Simulation summary

RPBE//r2SCAN+rVV10 gives the reaction C2H4(g) → C2H4* (addition to dangling bonds; one C atom bonds to each site) at the two atoms of one dimer (bare Si and bare Si) on otherwise H-saturated Si(001)(2×1) (surface cell area 2.36 nm²) (remark: not checked against measurements) a reactant adsorption energy (negative if bound) of -0.08 eV and an energy change on going from the separated reactants to the product of -1.71 eV. RPBE//r2SCAN+rVV10 gives the reaction NH2(g) + H* → NH3(g) (abstraction by a radical) at a surface Al atom on H-covered AlN(0001) (H on three top atoms in four, 1.00 nm² cell) (remark: not checked against measurements) a reactant adsorption energy (negative if bound) of -1.94 eV, a reaction energy after desorption of the gaseous product, relative to the separated reactants of -1.26 eV, an energy of the adsorbed products relative to the separated reactants, before desorption of -3.17 eV and a desorption energy of the volatile product of 1.91 eV.